Calculated properties

* SrGaAlTeSe3 [Aem2, No. 39]: r²SCAN+D3(BJ)-ATM+SOC mean electron effective mass 0.34 m_e
* CsGeAs [P3m1, No. 156]: r2SCAN mean electron effective mass 0.18 m_e
* HfRuI4Br2 [C2/m]: r²SCAN+D3(BJ) (remark: doubtful) mean electron effective mass 0.88 m_e
* Sr2Y2AgAuSe2Te4 [Amm2, No. 38]: HLE16 mean electron effective mass 0.76 m_e
* lithium zinc phosphate [I-4, No. 82]: HSE06 mean electron effective mass 0.53 m_e
* SrThF6 [R-3, No. 148]: PBEsol mean electron effective mass 0.66 m_e
* Ag2CdZrTe4 [I-42m, No. 121]: revTPSS (remark: doubtful) mean electron effective mass 0.48 m_e
* Au2MnZrSe4 [Fmm2]: HISS (remark: doubtful) mean electron effective mass 0.33 m_e
* CsKAs2O4 [C2]: LDA (remark: doubtful) mean electron effective mass 1.18 m_e
* CsRbLi4P2 [Pmm2, No. 25]: PBEsol mean electron effective mass 0.27 m_e
* Ba2SrAs2 [P-3m1, No. 164]: LDA mean electron effective mass 0.42 m_e
* Mg3Ge2CN6 [C2/m, No. 12]: r2SCAN mean electron effective mass 0.48 m_e
* ordered Ga0.2Al0.8Sb [I-4m2, No. 119]: SCAN mean electron effective mass 0.13 m_e
* RbNaMgCl4 [I4mm, No. 107]: optB88-vdW mean electron effective mass 0.41 m_e
* LuScCu2O4 [P-3m1, No. 164]: EV93 mean electron effective mass 1.04 m_e
* Ca2In2O5 [I-42m, No. 121]: r2SCAN mean electron effective mass 0.33 m_e